DFT results

Si(100)-(2×1) surface with all dimers doubly occupied by F (one per dimer atom), one impact of a neutral 75 eV Ar atom, normal incidence (polar angle 0°), impact parameter 0.1 Å to the highest atom (F), 0.11 Å to F 1.5 Å above the top and 0.60 Å to Si at the top, slab temperature 0 K, depths below the host's topmost atom, negative above; r2SCAN molecular dynamics (remark: one trajectory, not a mean); nearest-neighbor distance of the projectile at t = 0.7 fs: 3.22 angstrom; nearest-neighbor distance of the projectile at t = 4.1 fs: 2.57 angstrom; nearest-neighbor distance of the projectile at t = 7.5 fs: 1.93 angstrom; nearest-neighbor distance of the projectile at t = 11.1 fs: 1.35 angstrom; nearest-neighbor distance of the projectile at t = 14.5 fs: 1.13 angstrom; nearest-neighbor distance of the projectile at t = 16.4 fs: 1.22 angstrom